{"compound": "SnSi7C8", "space_group": "P3m1", "system": "-3% uniaxial strain along [0001]", "method": "HSE06@PBE", "calculated band gap [eV]": 1.9}
{"compound": "AlScN2", "space_group": "P4/mmm", "method": "DFT (LDA)", "calculated band gap [eV]": 0.5}